We ran DLPNO-CCSD(T)/CBS//B3LYP-D4 plus ωB97M-V/SMD solvation on the aqueous cleavage of the Si-N bond of Si(OH)2F-NHSiH3 (a cluster model of silicon nitride) by HO2⁻ (keeping its O-O bond) (3 further explicit waters, etchant at 1 mol/L, associative path) (remark: this method missed its lab check) and found that its relative Gibbs energy of the pre-reactive complex (25 °C, separated reactants as zero) is -19.7 kJ/mol, its G_rel of the 1st TS (forming Si–O bond, 25 °C, zero at separated reactants) is 9.8 kJ/mol, its ΔG for forming the first intermediate, an adduct, from the separate reactants at 25 °C is -17.0 kJ/mol, its relative Gibbs energy of the adduct INT2 (25 °C, separated reactants as zero) is 12.7 kJ/mol, its Gibbs free energy change from the isolated reactants to transition state 3 (silicon–nitrogen bond scission) at 25 °C is 22.1 kJ/mol and its relative free energy of the product complex (PC) at 25 °C, with the sum of the isolated reactants set to zero is -41.6 kJ/mol. We ran HSE06-D3(BJ) on r²SCAN+rVV10 geometries on a parallel heterobilayer of MgCl2 on PtS2 with AbC AbC stacking (registry given bottom first, anions in caps, strained to a shared lattice constant a) (remark: not checked against measurements) and found that its Δφ (electrostatic potential in vacuum, above minus below) is 157.0 mV. When an ordered monolayer of the thiol C6HF5S (R-SH → RS* + H*, R = pentafluorophenyl, H* on a surface anion) on clean rutile SnO2(110) (coverage 2.33 molecules nm⁻², 1 per surface cell) is calculated with rev-vdW-DF2 (remark: this kind of calculation missed its lab check; sensitive to the slab's thickness; such tilts were far too large), the tail-group tilt (from surface normal) is 54 deg. We ran hybrid DFT (HSE06) on C on O's site next to Sc on Zr's site in monoclinic ZrO2 (P21/c) (charge 0, spin 1/2, on the O site with 3 Zr at a mean 2.09 Å, about C1 symmetry, nucleus: O with 4 Zr at 2.12 to 2.30 Å, 2.64 Å from the atom with the most spin) (remark: this charge is never the stable one) and found that its ¹⁷O principal hyperfine coupling constant (smallest in magnitude) is -14.8 MHz, its intermediate-magnitude principal value of the ¹⁷O hyperfine tensor is -14.9 MHz, its ¹⁷O HFC principal value Aii (greatest in magnitude) is -29.5 MHz and its A_iso^core(¹⁷O) is 3.52 MHz. We ran DFT (r2SCAN) on a Ga atom (bonded to 4 O; 3.36 Å from the defect) at interstitial H (charge -1; as a hydroxyl; nearest metals In at 2.6 Å, In at 2.6 Å, Ga at 2.7 Å, In at 2.7 Å and Ga at 3.0 Å) in In-Ga-Zn oxide (amorphous, 3:2:1 metal atomic ratio) (remark: not checked against measurements; a learned potential made the glass; it may ionize in a larger cell; metals trap two of the electrons, and in HSE06 such forms are almost never as stable as charge +1; without the cell's charged background, about 0.2 eV higher per unit of positive charge; with the core hole its sign may differ) and found that its initial-state Ga 1s binding energy relative to the average for gallium in the defect-free film is -0.03 eV and its initial-state gallium 1s core-electron binding energy minus that of the same atom without the defect is 0.06 eV. When the band of the bend of CH bonded to two C and Mo (the 6th highest in wavenumber of 6 such; 2 modes per cell) at the reacting site after the step aniline → NHPh* + H* (aniline dissociates at a bond to H) on clean (110) surface of molybdenum (1.1 nm² supercell) is calculated with DFT-PBEsol (remark: such values missed their lab check in r2SCAN+rVV10; the product may have lower forms), the intensity-weighted mean harmonic frequency is 683 cm⁻¹. We ran r²SCAN with HSE06 band edges on vanadium (V, which isn't a vacancy) on Li's site in ferroelectric LiNbO3 (R3c) (in the growth that favours it most, with chemical potentials relative to the elements of -1.34 eV for V and -1.93 eV for Li) (remark: not checked against measurements) and found that its ΔEf(q = +4) with the Fermi energy at the VBM is -13.03 eV, its ΔEf(q = +3) with the Fermi energy at the VBM is -10.56 eV, its ΔEf(q = +2) with the Fermi energy at the VBM is -7.64 eV, its ΔEf(q = +1) with the Fermi energy at the VBM is -3.98 eV and its E_form (EF at midgap) is -3.02 eV. We ran LAK on r²SCAN geometries on an In atom (with a share of the trapped electrons; neighbours O at 2.03, 2.13 and 2.16 Å; nearest metal Ga at 2.59 Å; 4.21 Å from the defect) at interstitial H (charge -1; as a hydroxyl; nearest metals Ga at 2.5 Å, Zn at 2.5 Å, Ga at 2.5 Å, Ga at 2.5 Å and Ga at 2.7 Å) in In-Ga-Zn oxide (amorphous, 1:4:1 metal atomic ratio) (remark: such values missed their lab check, which had only other elements; a learned potential made the glass; metals trap two of the electrons, and in HSE06 such forms are almost never as stable as charge +1; includes a lasting rearrangement of the glass; the sign means little, as η is near 1) and found that its ¹¹⁵In NQCC (C_Q) is 393 MHz and its η (EFG) is 0.97. When a Ga–Cu defect pair (Ga(Si)–Cu(i)) in quartz (SiO2) (P3_221) (q = 0) is calculated with DFT (r2SCAN) (remark: such values missed their lab check), the mean initial-state O 1s binding energy shift of 2 atoms at 1.4 Å from the defect centre, relative to the pristine crystal is -0.12 eV, the O 1s EB(defective) − EB(pristine) in the initial-state picture for an atom 2.7 Å from the defect centre is -0.84 eV, the Si 2p EB(defective) − EB(pristine) in the initial-state picture for an atom 2.7 Å from the defect centre is -0.19 eV, the Si 2p EB(defective) − EB(pristine) in the initial-state picture for an atom 2.8 Å from the defect centre is -0.20 eV, the O 1s EB(defective) − EB(pristine) in the initial-state picture for an atom 2.9 Å from the defect centre is -0.81 eV and the O 1s EB(defective) − EB(pristine) in the initial-state picture for an atom 3.3 Å from the defect centre is 1.19 eV. We ran ωB97M-V/SMD//B3LYP-D4 on the fourth intermediate in the aqueous cleavage of the Si-O bond of SiF3-OSiH3 (a cluster model of SiO2) by H3PO4 (4 further explicit waters, etchant at 1 mol/L, associative path; at this point: adduct) and found that its Wiberg bond index of the Si–O bond to the leaving group is 0.38, its net atomic charge of the silicon centre from intrinsic atomic orbitals is 1.95 e and its IAO partial charge of the leaving oxygen atom is -0.82 e. When Al(CH3)2Cl adsorbed on the Al-terminated (001) face of θ-CuAl2 after iodine preadsorption to 6.8 atoms per nm² (1.46 nm² surface supercell) is calculated with optB88-vdW//rev-vdW-DF2 (remark: the same calculation in rev-vdW-DF2 missed its lab check on clean surfaces), the adsorption energy E_ads (negative = bound) is -0.70 eV. We ran DFT-PBEsol on the band of the rock of CH3 bonded to C (mixed with the skeletal bend at N bonded to two C and Ru; the 5th highest in wavenumber of 5 such; one mode per cell) at the reacting site after the step SiH3(NiPr2) → SiH3* + NiPr2* on clean (0001) surface of ruthenium (1.0 nm² supercell) (remark: such values missed their lab check in r2SCAN+rVV10; the product may have lower forms) and found that its vibrational frequency in the harmonic approximation is 430 cm⁻¹. When an In atom (bonded to 5 O; 3.90 Å from the defect) at an O vacancy holding two H (charge 0; as one H on metal and a hydroxyl; the missing O was bonded to 3 In; nearest metals In at 2.0 Å, In at 2.2 Å, In at 2.3 Å, Zn at 3.0 Å and In at 3.2 Å) in InGaZnO4 in the amorphous phase is calculated with DFT (r2SCAN) (remark: not checked against measurements; a learned potential made the glass; includes a lasting rearrangement of the glass; with the core hole its sign may differ), the initial-state In 1s binding energy relative to the average for indium in the defect-free film is 0.68 eV and the initial-state indium 1s core-electron binding energy minus that of the same atom without the defect is 0.18 eV. When a Ga atom (bonded to 4 O; 3.94 Å from the defect) at an O vacancy with one H 3.0 Å away (charge -1; as H on metal; the missing O was bonded to 1 In and 2 Zn; the metals nearest to the vacant site are In at 1.5 Å, Zn at 1.7 Å, Zn at 2.6 Å, Ga at 3.1 Å and Zn at 3.1 Å) in In-Ga-Zn oxide (amorphous, 1:1:4 metal atomic ratio) is calculated with DFT (r2SCAN) (remark: such values missed their lab check; a learned potential made the glass; metals trap two of the electrons, and in HSE06 such forms are almost never as stable as charge +1), the C_Q (e²qQ/h) of ⁷¹Ga is -13.9 MHz and the η (EFG) is 0.62. When an In atom (bonded to 5 O; to 6 O without the defect; 3.00 Å from the defect) at an O vacancy with one H 2.8 Å away (charge -1; as H on metal; the missing O was bonded to 3 In; the metals nearest to the vacant site are In at 1.4 Å, Zn at 2.0 Å, Zn at 2.4 Å, In at 2.5 Å and Zn at 3.2 Å) in In-Zn-O in the amorphous phase (In:Zn at. ratio 2:1) is calculated with LAK on r²SCAN geometries (remark: such values missed their lab check, which had only other elements; a learned potential made the glass; the structure isn't a minimum in HSE06; it may ionize in a larger cell; metals trap two of the electrons, and in HSE06 such forms are almost never as stable as charge +1), the ¹¹⁵In NQCC (C_Q) is 209 MHz. When an interstitial O atom in rock salt PbSe (Fm-3m) is calculated with r²SCAN+rVV10 with HSE06 band edges (remark: a further charge may be stable; a lower state may be missing; this method missed its lab check), the maximum stable charge state, q_max is 0.00 e and the lowest thermodynamically stable charge state is -2 e. We ran r²SCAN+rVV10 on rescaled rev-vdW-DF2 geometries on Sb in place of one Si atom 2.8 Å below the Si/Ti-terminated C54-TiSi2(131) surface (axes a < b < c) (remark: the same calculation in rev-vdW-DF2 missed its lab check on pure metals) and found that its substitution energy of Sb for Si (Sb referenced to gas-phase SbH3 minus 3/2 H2, Si to solid Si) is -0.21 eV and its segregation energy ΔE_seg referenced to a like site 4.6 Å beneath the surface (negative values favour this site) is 0.09 eV. When the reaction Ta(CH3)3(NH3)Cl2* → Ta(CH3)3Cl2* + NH3* on N-terminated ε-TaN(10-11) is calculated with rev-vdW-DF2 (remark: this method missed its lab check), the ETS − EIS, with the adsorbed reactant as initial state is 0.58 eV. We ran hybrid DFT (HSE06) on B on Si's site next to Hf on Si's site in beta-Si3N4 (P63/m) (charge 0, spin 1/2, about Cs symmetry, nucleus: B with 4 N at 1.56 to 1.69 Å, part of the defect, 1.59 Å from the atom with the most spin) and found that its nuclear quadrupole coupling constant of ¹¹B is -0.84 MHz, its quadrupole asymmetry parameter is 0.41, its spin-up minus spin-down electron count in the atom's Voronoi cell is -0.011 electrons, its s contribution to the site's PAW-sphere spin magnetisation is -0.004 electrons and its p-projected spin magnetization within the atom's PAW sphere is -0.013 electrons. We ran transition-state theory on RPBE//r²SCAN+rVV10 on the reaction H(g) + CH3* → CH2* + H2(g) (abstraction by a radical) at a surface Si atom on 3C-SiC(001)-2×1, otherwise covered with H (co-adsorbed H on an adjacent Si, slab supercell with 1.52 nm² surface area per side) (remark: r2SCAN+rVV10 missed its lab check on barriers; a lower path may exist) and found that its log₁₀ of the rate of crossing the barrier from the gas, per free site, in s⁻¹, at p = 1 Torr and T = 1100 °C is 4.8, its log₁₀ of the rate of crossing the barrier from the gas, per free site, in s⁻¹, at p = 1 Torr and T = 1350 °C is 4.9 and its log₁₀ of the rate of crossing the barrier from the gas, per free site, in s⁻¹, at p = 1 Torr and T = 1600 °C is 5.0. When Gd on Al's site in rhombohedral LaAlO3 (R-3c) is calculated with hybrid DFT (HSE06), the nearest-neighbour Gd–O distance, charge state +1 is 2.13 Å, the gadolinium displacement from the lattice site in the +1 charge state is 0.08 Å, the nearest-neighbour Gd–O distance, charge state 0 is 2.14 Å and the gadolinium displacement from the lattice site in the 0 charge state is 0.00 Å. When a single Cr atom adsorbed on clean NiAl(110) is calculated with r²SCAN+rVV10 (remark: this method missed its lab check on barriers), the lowest-barrier direction's hop activation energy is 0.276 eV and the hopping diffusion barrier along the second easiest direction is 0.407 eV. We ran HSE06-D3(BJ)//r²SCAN+rVV10 on the etch step (*Si)3SiF + Cl(g) → (*Si)2SiClF + *Si• (Cl• breaking the Si-Si back bond) on Si(111) covered by 1 ML F (one per top Si atom) (surface unit cell of 1.15 nm²) (remark: this method missed its lab check on barriers; a barrierless path may exist; its electronic state is in doubt; semilocal DFT tends to lower or remove radicals' barriers; the saddle may be that of another motion) and found that its activation barrier from the start of the path is 0.38 eV and its backward reaction barrier is 0.55 eV. When interstitial Pt in InAlP2 (P-4m2) is calculated with DD-RSH-CAM (remark: a lower state may be missing; this method missed its lab check on levels), the emission linewidth at 300 K for electron capture by the +1 charge state is 0.35 eV.